DFT results

* the gas-phase silylation TiI4 + SiH4 → Ti(SiH3)I3 + HI: transition-state theory with Eckart tunneling on CCSD(T)//ωB97X-D3(BJ) (remark: not checked against measurements; its basis overbinds saddles with such heavy atoms, so the barrier is probably too low) decadic logarithm of the reaction rate constant in cm³ per molecule per second at 100 °C in the high-pressure limit -39.8, decadic logarithm of the reaction rate constant in cm³ per molecule per second at 200 °C in the high-pressure limit -33.8, decadic logarithm of the reaction rate constant in cm³ per molecule per second at 300 °C in the high-pressure limit -29.9, decadic logarithm of the reaction rate constant in cm³ per molecule per second at 400 °C in the high-pressure limit -27.1
* the gas-phase abstraction Ta((CH3)3CN)(N(CH3)2)3 + H → Ta(CH3C(CH2)(CH3)N)(N(CH3)2)3 + H2: transition-state theory with Eckart tunneling on PW6B95-D3(BJ)//ωB97X-D3(BJ) (remark: not checked against measurements) decadic logarithm of the reaction rate constant in cm³ per molecule per second at 100 °C in the high-pressure limit -14.6, decadic logarithm of the reaction rate constant in cm³ per molecule per second at 200 °C in the high-pressure limit -13.7, decadic logarithm of the reaction rate constant in cm³ per molecule per second at 300 °C in the high-pressure limit -13.1, decadic logarithm of the reaction rate constant in cm³ per molecule per second at 400 °C in the high-pressure limit -12.6
* vapor-phase conversion of TiF₄ and CH₃ into TiF₃ and CH₃F by an abstraction mechanism: transition-state theory with Eckart tunneling on ωB97M-V//ωB97X-D3(BJ) (remark: not checked against measurements) decadic logarithm of the reaction rate constant in cm³ per molecule per second at 100 °C in the high-pressure limit -28.3, decadic logarithm of the reaction rate constant in cm³ per molecule per second at 200 °C in the high-pressure limit -24.9, decadic logarithm of the reaction rate constant in cm³ per molecule per second at 300 °C in the high-pressure limit -22.7, decadic logarithm of the reaction rate constant in cm³ per molecule per second at 400 °C in the high-pressure limit -21.1
* vapor-phase conversion of MoF₆ and AlH(CH₃)₂ into MoHF₅ and Al(CH₃)₂F by exchange of ligands: transition-state theory with Eckart tunneling on CCSD(T)//ωB97X-D3(BJ) (remark: not checked against measurements; overstated, as the saddle lies below the reactants; the pair may be trapped as a complex; its basis overbinds saddles with such heavy atoms, so the barrier is probably too low) decadic logarithm of the reaction rate constant in cm³ per molecule per second at 100 °C in the high-pressure limit -13.7, decadic logarithm of the reaction rate constant in cm³ per molecule per second at 200 °C in the high-pressure limit -13.7, decadic logarithm of the reaction rate constant in cm³ per molecule per second at 300 °C in the high-pressure limit -13.7, decadic logarithm of the reaction rate constant in cm³ per molecule per second at 400 °C in the high-pressure limit -13.7
* gas-phase reaction HfCpCl3 + SiF(OH)(OSiH3)2 → Hf(OSiF(OSiH3)2)Cl3 + CpH, second reactant: a molecular model of a silanol beside a fluoride; surface modeled: silica: transition-state theory with Eckart tunneling on ωB97M-V//ωB97X-D3(BJ) (remark: not checked against measurements; another of the model's groups binds in the highest saddle, which may lie too low) decadic logarithm of the reaction rate constant in cm³ per molecule per second at 100 °C in the high-pressure limit -26.1, decadic logarithm of the reaction rate constant in cm³ per molecule per second at 200 °C in the high-pressure limit -24.5, decadic logarithm of the reaction rate constant in cm³ per molecule per second at 300 °C in the high-pressure limit -23.4, decadic logarithm of the reaction rate constant in cm³ per molecule per second at 400 °C in the high-pressure limit -22.6
* gas-phase reaction MoO2Br2 + Si(NH2)4 → MoO2(NHSi(NH2)3)Br + HBr, second reactant: a molecular model of an amino group; surface modeled: silicon nitride: transition-state theory with Eckart tunneling on ωB97M-V//ωB97X-D3(BJ) (remark: not checked against measurements; the pair has a much lower bound form, so the molecule may stay on the site instead; another of the model's groups binds in the highest saddle, which may lie too low) decadic logarithm of the reaction rate constant in cm³ per molecule per second at 100 °C in the high-pressure limit -15.1, decadic logarithm of the reaction rate constant in cm³ per molecule per second at 200 °C in the high-pressure limit -15.3, decadic logarithm of the reaction rate constant in cm³ per molecule per second at 300 °C in the high-pressure limit -15.4, decadic logarithm of the reaction rate constant in cm³ per molecule per second at 400 °C in the high-pressure limit -15.4
* RhCl(PF₃) + N₂O → RhOCl(PF₃) + N₂ (O transfer, gas phase): transition-state theory with Eckart tunneling on ωB97M-V//ωB97X-D3(BJ) (remark: this method missed its lab check on rates) decadic logarithm of the reaction rate constant in cm³ per molecule per second at 100 °C in the high-pressure limit -24.3, decadic logarithm of the reaction rate constant in cm³ per molecule per second at 200 °C in the high-pressure limit -22.0, decadic logarithm of the reaction rate constant in cm³ per molecule per second at 300 °C in the high-pressure limit -20.4, decadic logarithm of the reaction rate constant in cm³ per molecule per second at 400 °C in the high-pressure limit -19.3
* gas-phase protolysis Ir(MeCp)(chd) + HCOOH → Ir(HCOO)(chd) + MeCpH, MeCpH: 1-methylcyclopentadiene, chd: 1,3-cyclohexadiene: transition-state theory with Eckart tunneling on PBE0-D3(BJ)//ωB97X-D3(BJ) (remark: the same calculation in ωB97M-V missed its lab check on rates) decadic logarithm of the reaction rate constant in cm³ per molecule per second at 100 °C in the high-pressure limit -33.0, decadic logarithm of the reaction rate constant in cm³ per molecule per second at 200 °C in the high-pressure limit -29.2, decadic logarithm of the reaction rate constant in cm³ per molecule per second at 300 °C in the high-pressure limit -26.7, decadic logarithm of the reaction rate constant in cm³ per molecule per second at 400 °C in the high-pressure limit -24.9
* gas-phase protolysis Ti(N(CH3)2)4 + N2H4 → Ti(N(CH3)2)3(NH2NH) + HN(CH3)2: transition-state theory with Eckart tunneling on ωB97M-V//ωB97X-D3(BJ) (remark: this method missed its lab check on rates) decadic logarithm of the reaction rate constant in cm³ per molecule per second at 100 °C in the high-pressure limit -20.9, decadic logarithm of the reaction rate constant in cm³ per molecule per second at 200 °C in the high-pressure limit -19.8, decadic logarithm of the reaction rate constant in cm³ per molecule per second at 300 °C in the high-pressure limit -19.0, decadic logarithm of the reaction rate constant in cm³ per molecule per second at 400 °C in the high-pressure limit -18.4
* vapor-phase conversion of BCl₃ and SiH₄ into BHCl₂ and SiH₃Cl by exchange of ligands: transition-state theory with Eckart tunneling on CCSD(T)//ωB97X-D3(BJ) (remark: not checked against measurements) decadic logarithm of the reaction rate constant in cm³ per molecule per second at 100 °C in the high-pressure limit -28.0, decadic logarithm of the reaction rate constant in cm³ per molecule per second at 200 °C in the high-pressure limit -24.8, decadic logarithm of the reaction rate constant in cm³ per molecule per second at 300 °C in the high-pressure limit -22.7, decadic logarithm of the reaction rate constant in cm³ per molecule per second at 400 °C in the high-pressure limit -21.1
* gas-phase reaction HCl + Si(OCH3)(OSiH3)3 → Si(OH)(OSiH3)3 + CH3Cl, second reactant: a molecular model of a methoxy group; surface modeled: silica: transition-state theory with Eckart tunneling on ωB97M-V//ωB97X-D3(BJ) (remark: not checked against measurements) decadic logarithm of the reaction rate constant in cm³ per molecule per second at 100 °C in the high-pressure limit -46.2, decadic logarithm of the reaction rate constant in cm³ per molecule per second at 200 °C in the high-pressure limit -39.4, decadic logarithm of the reaction rate constant in cm³ per molecule per second at 300 °C in the high-pressure limit -34.8, decadic logarithm of the reaction rate constant in cm³ per molecule per second at 400 °C in the high-pressure limit -31.6
* gas-phase reaction Mo(N(CH3)2)4 + SiH3NHSiH3 → Mo(N(SiH3)2)(N(CH3)2)3 + HN(CH3)2, second reactant: a molecular model of an imide bridge; surface modeled: silicon nitride: transition-state theory with Eckart tunneling on PW6B95-D3(BJ)//ωB97X-D3(BJ) (remark: not checked against measurements) decadic logarithm of the reaction rate constant in cm³ per molecule per second at 100 °C in the high-pressure limit -21.3, decadic logarithm of the reaction rate constant in cm³ per molecule per second at 200 °C in the high-pressure limit -20.2, decadic logarithm of the reaction rate constant in cm³ per molecule per second at 300 °C in the high-pressure limit -19.4, decadic logarithm of the reaction rate constant in cm³ per molecule per second at 400 °C in the high-pressure limit -18.8